{"compound": "wet-chemical Si-Ge bond oxidation in SiGe (SiH2(GeH3)-GeH3 cluster) by aqueous H2O2 containing NH3", "system": "stepwise oxidation by 1 molar preassociated etchant with 3 added explicit waters", "method": "ωB97M-V/C-PCM//B3LYP-D4", "remark": "this method missed its lab check; ωB97M-V's barriers for Ge and SiGe are far above those from measured etch rates", "Gibbs energy barrier at 25 °C (largest rise from the reactants or any minimum reached first) [kJ/mol]": 97.9, "log10 of the Eyring rate per bond in s⁻¹ (25 °C, 1 mol/L of preassociated etchant)": -4.4}
{"compound": "aqueous-phase reaction of water with SiH2(OSiH3)–OSiH3 (hydrogen silsesquioxane cluster model) that breaks the Si–O bond", "system": "associative pathway in pure water, 3 extra explicit H2O", "method": "r2SCAN-D4/SMD//B3LYP-D4", "remark": "this method missed its lab check", "Gibbs energy barrier at 25 °C (largest rise from the reactants or any minimum reached first) [kJ/mol]": 62.3, "log10 of the Eyring rate per bond in s⁻¹ (25 °C, in pure water)": 1.9}
{"compound": "aqueous cleavage of the Si-N bond of Si(NH2)2F-NHSiH3 (a cluster model of silicon nitride) by water (helped by NH4⁺)", "system": "3 extra explicit H2O, [etchant] = 1 M, associative pathway", "method": "r2SCAN-D4/SMD//B3LYP-D4", "remark": "this method missed its lab check; ωB97M-V's Si-N barriers are far below those from measured etch rates", "Gibbs energy barrier at 25 °C (largest rise from the reactants or any minimum reached first) [kJ/mol]": 39.5, "log10 of the Eyring rate per bond in s⁻¹ (25 °C, 1 mol/L of etchant)": 5.9}
{"compound": "the aqueous cleavage of the Si-H bond of Si(SiH3)(CH3)(OH)-H (a cluster model of silicon with carbon) by HF", "system": "3 further explicit waters, etchant at 1 mol/L, associative path", "method": "ωB97M-V/C-PCM//B3LYP-D4", "remark": "this method missed its lab check", "Gibbs energy barrier at 25 °C (largest rise from the reactants or any minimum reached first) [kJ/mol]": 77.3, "log10 of the Eyring rate per bond in s⁻¹ (25 °C, 1 mol/L of etchant)": -0.7}
{"compound": "the aqueous cleavage of the Hf-O bond of Hf(OH)3-OHf(OH)3 (a cluster model of HfO2) by H2O2 (keeping its O-O bond)", "system": "3 further explicit waters, etchant at 1 mol/L, an alternative to the lowest path found, a path on which the metal first binds the new group", "method": "LC-ωPBE-D3(BJ)/SMD//B3LYP-D4", "remark": "this method missed its lab check; the metal has fewer neighbors than in many solids, so may react far more easily than its film; the metal may hold too few waters; ωB97M-V's barriers on metals are below measured ones; forms with a further bridge, which can be much lower, were left out", "Gibbs energy barrier at 25 °C (largest rise from the reactants or any minimum reached first) [kJ/mol]": 62.6}
{"compound": "the aqueous cleavage of the Si-O bond of Si(OH)3-OHf(OH)3 (a cluster model of a silicate of Hf) by HF2⁻", "system": "3 further explicit waters, etchant at 1 mol/L, associative path", "method": "LC-ωPBE-D3(BJ)/SMD//B3LYP-D4", "remark": "this method missed its lab check; the metal has fewer neighbors than in many solids, so may react far more easily than its film; the metal may hold too few waters; forms with a further bridge, which can be much lower, were left out", "Gibbs energy barrier at 25 °C (largest rise from the reactants or any minimum reached first) [kJ/mol]": 56.8, "log10 of the Eyring rate per bond in s⁻¹ (25 °C, 1 mol/L of etchant)": 2.8}
{"compound": "the aqueous cleavage of the Si-O bond of SiH-O at a corner of the cage Si4O6, whose other corners bear H (a cluster model of hydrogen silsesquioxane) by acid hydrolysis with H3O⁺", "system": "3 further explicit waters, etchant at 1 mol/L, associative path", "method": "r2SCAN-D4/SMD//B3LYP-D4", "remark": "this method missed its lab check; probably too high, as the hydronium must stay beside the bond", "Gibbs energy barrier at 25 °C (largest rise from the reactants or any minimum reached first) [kJ/mol]": 62.0, "log10 of the Eyring rate per bond in s⁻¹ (25 °C, 1 mol/L of etchant)": 1.9}
{"compound": "the aqueous cleavage of the Si-Ge bond of SiH3-GeH3 (a cluster model of SiGe) by F⁻", "system": "3 further explicit waters, etchant at 1 mol/L, associative path", "method": "r2SCAN-D4/SMD//B3LYP-D4", "remark": "this method missed its lab check; ωB97M-V's barriers for Ge and SiGe are far above those from measured etch rates", "Gibbs energy barrier at 25 °C (largest rise from the reactants or any minimum reached first) [kJ/mol]": 67.0, "log10 of the Eyring rate per bond in s⁻¹ (25 °C, 1 mol/L of etchant)": 1.0}
{"compound": "aqueous cleavage of the Si-O bond of Si(OSiH3)2(SiH3)-OSiH3 (a cluster model of silicon's native oxide) by water", "system": "associative pathway in pure water, 3 extra explicit H2O", "method": "PBE0-D3(BJ)/SMD//B3LYP-D4", "remark": "this method missed its lab check", "Gibbs energy barrier at 25 °C (largest rise from the reactants or any minimum reached first) [kJ/mol]": 91.2, "log10 of the Eyring rate per bond in s⁻¹ (25 °C, in pure water)": -3.2}
{"compound": "aqueous cleavage of the Ge-Si bond of Ge(OSiH3)(SiH3)2-SiH3 (a cluster model of SiGe under its native oxide) by HF", "system": "with 3 extra water molecules treated explicitly, 1 mol L⁻¹ etchant, direct pathway involving no adduct", "method": "PBE0-D3(BJ)/SMD//B3LYP-D4", "remark": "this method missed its lab check; ωB97M-V's barriers for Ge and SiGe are far above those from measured etch rates", "Gibbs energy barrier at 25 °C (largest rise from the reactants or any minimum reached first) [kJ/mol]": 154.7, "log10 of the Eyring rate per bond in s⁻¹ (25 °C, 1 mol/L of etchant)": -14.3}
{"compound": "aqueous oxidation of the Ge-Ge bond of GeH2(GeH3)-GeH3 (a cluster model of germanium) by H2O2 with H3O⁺", "system": "3 more explicit waters, c(etchant) = 1 mol/L, etchant preassembled, oxidation in one step", "method": "ωB97M-V/C-PCM//B3LYP-D4", "remark": "this method missed its lab check; probably too high, as this functional overestimates saddles with a long O-O bond; ωB97M-V's barriers for Ge and SiGe are far above those from measured etch rates", "Gibbs energy barrier at 25 °C (largest rise from the reactants or any minimum reached first) [kJ/mol]": 143.4, "log10 of the Eyring rate per bond in s⁻¹ (25 °C, 1 mol/L of preassociated etchant)": -12.3}
{"compound": "aqueous cleavage of the As-O bond of As(OH)2-OAs(OH)2 (a cluster model of the native oxide of a III-V compound of As) by OH⁻", "system": "3 additional explicit water molecules, 1 M etchant, direct pathway without an adduct, not the lowest path found", "method": "ωB97M-V/C-PCM//B3LYP-D4", "remark": "this method missed its lab check", "Gibbs energy barrier at 25 °C (largest rise from the reactants or any minimum reached first) [kJ/mol]": 68.4}
{"compound": "the aqueous cleavage of the Si-N bond of Si(NHSiH3)2(OH)-NHSiH3 (a cluster model of silicon nitride) by HF with H3O⁺", "system": "3 further explicit waters, etchant at 1 mol/L, its parts already together, associative path", "method": "PBE0-D3(BJ)/SMD//B3LYP-D4", "remark": "this method missed its lab check; ωB97M-V's Si-N barriers are far below those from measured etch rates", "Gibbs energy barrier at 25 °C (largest rise from the reactants or any minimum reached first) [kJ/mol]": 35.9, "log10 of the Eyring rate per bond in s⁻¹ (25 °C, 1 mol/L of preassociated etchant)": 6.5}
{"compound": "reaction of the silicon oxynitride model cluster Si(OSiH3)2(NH2)-OSiH3 with HF and H3O⁺ in water to break the Si–O bond", "system": "3 additional explicit water molecules, 1 M preassociated etchant, associative pathway", "method": "r2SCAN-D4/SMD//B3LYP-D4", "remark": "this method missed its lab check; probably overstates the barrier, as another protonated group would leave first", "Gibbs energy barrier at 25 °C (largest rise from the reactants or any minimum reached first) [kJ/mol]": 41.1, "log10 of the Eyring rate per bond in s⁻¹ (25 °C, 1 mol/L of preassociated etchant)": 5.6}
{"compound": "the aqueous cleavage of the Si-N bond of Si(OH)3-NHCH3 (a cluster model of SiCN) by water", "system": "3 further explicit waters, in pure water, an alternative to the lowest path found, associative path", "method": "r2SCAN-D4/SMD//B3LYP-D4", "remark": "this method missed its lab check; ωB97M-V's Si-N barriers are far below those from measured etch rates", "Gibbs energy barrier at 25 °C (largest rise from the reactants or any minimum reached first) [kJ/mol]": 40.9}
{"compound": "aqueous cleavage of the Hf-O bond of Hf(OH)3-OZr(OH)3 (a cluster model of doped or mixed HfO2) by acid hydrolysis with H3O⁺", "system": "extra explicit H2O: 3, etchant: 1 mol/L, reaction type: hydrolysis", "method": "ωB97M-V/SMD//B3LYP-D4", "remark": "this method missed its lab check; the metal has fewer neighbors than in many solids, so may react far more easily than its film; the metal may hold too few waters; ωB97M-V's barriers on metals are below measured ones; forms with a further bridge, which can be much lower, were left out", "Gibbs energy barrier at 25 °C (largest rise from the reactants or any minimum reached first) [kJ/mol]": 60.0, "log10 of the Eyring rate per bond in s⁻¹ (25 °C, 1 mol/L of etchant)": 2.3}
{"compound": "aqueous cleavage of the Si-O bond of Si(OH)-O at a bridgehead of the cage Si(OSiH2O)3SiH (a cluster model of SiO2) by HF2⁻", "system": "3 extra explicit H2O, [etchant] = 1 M, associative pathway", "method": "PBE0-D3(BJ)/SMD//B3LYP-D4", "remark": "this method missed its lab check", "Gibbs energy barrier at 25 °C (largest rise from the reactants or any minimum reached first) [kJ/mol]": 51.3, "log10 of the Eyring rate per bond in s⁻¹ (25 °C, 1 mol/L of etchant)": 3.8}
{"compound": "aqueous cleavage of the Si-O bond of SiF3-OSi(OH)3 (a cluster model of SiO2) by water (helped by NH4⁺)", "system": "explicit solvation by 3 further H2O, 1 mol dm⁻³ etchant, associative mechanism as an alternative to the lowest route found", "method": "ωB97M-V/SMD//B3LYP-D4", "remark": "this method missed its lab check", "Gibbs energy barrier at 25 °C (largest rise from the reactants or any minimum reached first) [kJ/mol]": 40.8}
{"compound": "cleavage of the Ga–N bond by aqueous HF2⁻ in the Ga(OH)2(H2O)-NHGa(OH)2(H2O) cluster model of GaN", "system": "3 additional explicit waters, etchant concentration 1 mol/L, via initial coordination of the entering group to the metal", "method": "r2SCAN-D4/SMD//B3LYP-D4", "remark": "this method missed its lab check; the metal has fewer neighbors than in many solids, so may react far more easily than its film; the metal may hold too few waters; ωB97M-V's barriers on metals are below measured ones; forms with a further bridge, which can be much lower, were left out", "Gibbs energy barrier at 25 °C (largest rise from the reactants or any minimum reached first) [kJ/mol]": 58.6, "log10 of the Eyring rate per bond in s⁻¹ (25 °C, 1 mol/L of etchant)": 2.5}
{"compound": "aqueous cleavage of the Si-O bond of SiF3-OSO2OH (a cluster model of SiO2 in sulfuric acid) by OH⁻", "system": "3 extra explicit H2O, [etchant] = 1 M, associative pathway", "method": "r2SCAN-D4/SMD//B3LYP-D4", "remark": "this method missed its lab check", "Gibbs energy barrier at 25 °C (largest rise from the reactants or any minimum reached first) [kJ/mol]": 18.9, "log10 of the Eyring rate per bond in s⁻¹ (25 °C, 1 mol/L of etchant)": 9.5}
{"compound": "Si-N bond scission by aqueous HF in Si(NHSiH3)(NH2)2-NH2 (a model cluster for Si3N4)", "system": "3 extra explicit H2O, [etchant] = 1 M, associative pathway", "method": "ωB97M-V/C-PCM//B3LYP-D4", "remark": "this method missed its lab check; ωB97M-V's Si-N barriers are far below those from measured etch rates", "Gibbs energy barrier at 25 °C (largest rise from the reactants or any minimum reached first) [kJ/mol]": 21.6, "log10 of the Eyring rate per bond in s⁻¹ (25 °C, 1 mol/L of etchant)": 9.0}
{"compound": "the aqueous oxidation of the Ge-Si bond of Ge(OH)2F-SiH3 (a cluster model of SiGe) by peracetic acid", "system": "3 further explicit waters, etchant at 1 mol/L, multistep oxidation", "method": "LC-ωPBE-D3(BJ)/SMD//B3LYP-D4", "remark": "this method missed its lab check; a lower path may exist; ωB97M-V's barriers for Ge and SiGe are far above those from measured etch rates", "Gibbs energy barrier at 25 °C (largest rise from the reactants or any minimum reached first) [kJ/mol]": 78.1, "log10 of the Eyring rate per bond in s⁻¹ (25 °C, 1 mol/L of etchant)": -0.9}
{"compound": "Si–Si bond breaking by HF attack on Si(OH)3-SiH3 in water (cluster model for Si)", "system": "1 further explicit water, etchant at 1 mol/L, an alternative to the lowest path found, associative path", "method": "ωB97M-V/C-PCM//B3LYP-D4", "remark": "this method missed its lab check", "Gibbs energy barrier at 25 °C (largest rise from the reactants or any minimum reached first) [kJ/mol]": 114.8}
{"compound": "cleavage of the Si–O bond in Si(OSiH3)2(CH3)-OSiH3, a molecular model of low-k organosilicate glass, by the H2PO4⁻ ion in water", "system": "3 extra explicit H2O, [etchant] = 1 M, associative pathway", "method": "PBE0-D3(BJ)/SMD//B3LYP-D4", "remark": "this method missed its lab check", "Gibbs energy barrier at 25 °C (largest rise from the reactants or any minimum reached first) [kJ/mol]": 74.7, "log10 of the Eyring rate per bond in s⁻¹ (25 °C, 1 mol/L of etchant)": -0.3}
{"compound": "Sn–O bond cleavage in Sn(OH)3-OSn(OH)2CH3 (tin-oxo photoresist cluster model) by HF in aqueous solution", "system": "3 additional explicit waters, etchant concentration 1 mol/L, via initial coordination of the entering group to the metal", "method": "PBE0-D3(BJ)/SMD//B3LYP-D4", "remark": "this method missed its lab check; rough, as its top isn't a saddle; the metal has fewer neighbors than in many solids, so may react far more easily than its film; the metal may hold too few waters; ωB97M-V's barriers on metals are below measured ones; forms with a further bridge, which can be much lower, were left out", "Gibbs energy barrier at 25 °C (largest rise from the reactants or any minimum reached first) [kJ/mol]": 33.4, "log10 of the Eyring rate per bond in s⁻¹ (25 °C, 1 mol/L of etchant)": 6.9}
{"compound": "aqueous cleavage of the Si-H bond of Si(SiH3)(PH2)(OH)-H (a cluster model of silicon with phosphorus) by OH⁻", "system": "explicit solvation by 3 further H2O, 1 mol dm⁻³ etchant, associative mechanism as an alternative to the lowest route found", "method": "ωB97M-V/SMD//B3LYP-D4", "remark": "this method missed its lab check", "Gibbs energy barrier at 25 °C (largest rise from the reactants or any minimum reached first) [kJ/mol]": 59.5}
{"compound": "aqueous cleavage of the Si-N bond of Si(NH2)2(OH)-NHSiH3 (a cluster model of silicon nitride) by acetic acid", "system": "3 extra explicit H2O, [etchant] = 1 M, associative pathway", "method": "ωB97M-V/SMD//B3LYP-D4", "remark": "this method missed its lab check; probably overstates the barrier, as another protonated group would leave first; ωB97M-V's Si-N barriers are far below those from measured etch rates", "Gibbs energy barrier at 25 °C (largest rise from the reactants or any minimum reached first) [kJ/mol]": 57.6, "log10 of the Eyring rate per bond in s⁻¹ (25 °C, 1 mol/L of etchant)": 2.7}
{"compound": "aqueous oxidation of the Si-Si bond of Si(AsH2)(SiH3)(OH)-SiH3 (a cluster model of silicon with arsenic) by HO2⁻", "system": "stepwise oxidation mechanism, 3 additional explicit waters, etchant concentration 1 mol/L", "method": "r2SCAN-D4/SMD//B3LYP-D4", "remark": "this method missed its lab check", "Gibbs energy barrier at 25 °C (largest rise from the reactants or any minimum reached first) [kJ/mol]": 36.9, "log10 of the Eyring rate per bond in s⁻¹ (25 °C, 1 mol/L of etchant)": 6.3}
{"compound": "Cl⁻ attack on a TaO(OH)2-OTaO(OH)2 cluster representing Ta2O5 with Ta–O bond rupture in aqueous medium", "system": "3 additional explicit waters, etchant concentration 1 mol/L, via initial coordination of the entering group to the metal", "method": "r2SCAN-D4/SMD//B3LYP-D4", "remark": "this method missed its lab check; the metal has fewer neighbors than in many solids, so may react far more easily than its film; the metal may hold too few waters; ωB97M-V's barriers on metals are below measured ones; forms with a further bridge, which can be much lower, were left out", "Gibbs energy barrier at 25 °C (largest rise from the reactants or any minimum reached first, even off the path) [kJ/mol]": 62.6, "log10 of the Eyring rate per bond in s⁻¹ (25 °C, 1 mol/L of etchant)": 1.8}
{"compound": "F⁻ attack on an Al(OH)2(H2O)-NHAl(OH)2(H2O) cluster representing AlN with Al–N bond rupture in aqueous medium", "system": "3 additional explicit waters, etchant concentration 1 mol/L, via initial coordination of the entering group to the metal", "method": "r2SCAN-D4/SMD//B3LYP-D4", "remark": "this method missed its lab check; the metal has fewer neighbors than in many solids, so may react far more easily than its film; the metal may hold too few waters; ωB97M-V's barriers on metals are below measured ones; forms with a further bridge, which can be much lower, were left out", "Gibbs energy barrier at 25 °C (largest rise from the reactants or any minimum reached first) [kJ/mol]": 49.3, "log10 of the Eyring rate per bond in s⁻¹ (25 °C, 1 mol/L of etchant)": 4.2}
{"compound": "the aqueous cleavage of the Si-N bond of SiF2-NH in the ring SiF2NH(SiH2NH)2 (a cluster model of silicon nitride) by HF", "system": "3 further explicit waters, etchant at 1 mol/L, associative path", "method": "PBE0-D3(BJ)/SMD//B3LYP-D4", "remark": "this method missed its lab check; ωB97M-V's Si-N barriers are far below those from measured etch rates", "Gibbs energy barrier at 25 °C (largest rise from the reactants or any minimum reached first) [kJ/mol]": 54.6, "log10 of the Eyring rate per bond in s⁻¹ (25 °C, 1 mol/L of etchant)": 3.2}
{"compound": "Si-N bond scission by aqueous H3PO4 in Si(NH2)2F-NHSiH3 (a model cluster for Si3N4)", "system": "no further explicit waters, etchant at 1 mol/L, associative path", "method": "DLPNO-CCSD(T)/CBS//B3LYP-D4 plus ωB97M-V/SMD solvation", "remark": "this method missed its lab check; probably overstates the barrier, as another protonated group would leave first; ωB97M-V's Si-N barriers are far below those from measured etch rates", "Gibbs energy barrier at 25 °C (largest rise from the reactants or any minimum reached first, even off the path) [kJ/mol]": 56.5, "log10 of the Eyring rate per bond in s⁻¹ (25 °C, 1 mol/L of etchant)": 2.9}